First-principles data

Mg3Sc4Se8 (C2/m) by r²SCAN → mean Bader charge (Mg) 1.69 e, mean Bader charge (Sc) 1.70 e, mean Bader charge (Se) -1.49 e
Ru2Rh2Pt (P-3m1) by r²SCAN → mean Bader charge (Ru) 0.09 e, mean Bader charge (Rh) 0.00 e, mean Bader charge (Pt) -0.19 e
Ir<sub>2</sub>Mg<sub>2</sub>RhZn<sub>5</sub> (P4/mbm) by r²SCAN → mean Bader charge (Mg) 1.59 e, mean Bader charge (Rh) -0.55 e, mean Bader charge (Ir) -1.73 e, mean Bader charge (Zn) 0.17 e
Ba<sub>4</sub>O<sub>12</sub>TiZr<sub>3</sub> (P4/mmm) by r²SCAN → mean Bader charge (Ba) 1.58 e, mean Bader charge (Zr) 2.64 e, mean Bader charge (Ti) 2.32 e, mean Bader charge (O) -1.38 e
Mn<sub>2</sub>O<sub>4</sub>Ti (P4<sub>3</sub>22) by r2SCAN+U → mean Bader charge (Mn) 1.52 e, mean Bader charge (Ti) 2.37 e, mean Bader charge (O) -1.35 e
I<sub>6</sub>InK<sub>2</sub>Rb<sub>3</sub> (C2/m) by r2SCAN+rVV10 → mean Bader charge (Rb) 0.82 e, mean Bader charge (K) 0.83 e, mean Bader charge (In) 0.64 e, mean Bader charge (I) -0.79 e
Cu<sub>4</sub>Zn<sub>5</sub>Zr (P4/mmm) by r²SCAN → mean Bader charge (Zr) 1.01 e, mean Bader charge (Cu) -0.19 e, mean Bader charge (Zn) -0.05 e
AsFS<sub>5</sub> (P1) by r2SCAN+rVV10 → mean Bader charge (As) 1.20 e, mean Bader charge (S) -0.10 e, mean Bader charge (F) -0.71 e
RaSe<sub>2</sub> (C2/c) by r2SCAN+rVV10 → mean Bader charge (Ra) 1.50 e, mean Bader charge (Se) -0.75 e
NaNp<sub>3</sub>O<sub>12</sub>Rb<sub>4</sub> (I4/mmm) by r2SCAN+U → mean Bader charge (Rb) 0.86 e, mean Bader charge (Na) 0.90 e, mean Bader charge (Np) 2.86 e, mean Bader charge (O) -1.08 e
AuIr<sub>3</sub>Zn<sub>4</sub> (I4/mmm) by r²SCAN → mean Bader charge (Ir) -0.67 e, mean Bader charge (Au) -0.49 e, mean Bader charge (Zn) 0.62 e
C<sub>17</sub>H<sub>14</sub>O<sub>5</sub>S (P-1) by r2SCAN+rVV10 → mean Bader charge (C) 0.12 e, mean Bader charge (H) 0.08 e, mean Bader charge (O) -1.27 e, mean Bader charge (S) 3.19 e